Simulation summary

r2SCAN+rVV10 gives Sc3BO6 [Cmc21] a modulus of rigidity (G) of 89 GPa and a Young's modulus E of 229 GPa. r²SCAN gives monoclinic Al4GeO8 [C2/m, #12] a modulus of rigidity (G) of 109 GPa and a Young's modulus E of 276 GPa. r²SCAN predicts that monoclinic AlBS3 [Cc, #9] has a modulus of rigidity (G) of 23 GPa and a Young's modulus E of 57 GPa. r2SCAN+U+rVV10 gives monoclinic W4PCl11 [C2/m, #12] a modulus of rigidity (G) of 8 GPa and a Young's modulus E of 21 GPa. r²SCAN predicts that H-LaBO3 [P21/m] has a modulus of rigidity (G) of 45 GPa and a Young's modulus E of 119 GPa. r²SCAN predicts that La3SbO3 [C2/c] has a modulus of rigidity (G) of 26 GPa and a Young's modulus E of 67 GPa. r2SCAN+rVV10 gives monoclinic Al9Sb7Te3 [Cm, #8] a modulus of rigidity (G) of 24 GPa and a Young's modulus E of 60 GPa. GGA-PBEsol gives η-carbide-type Zr4Pd2O a modulus of rigidity (G) of 38 GPa and a Young's modulus E of 107 GPa.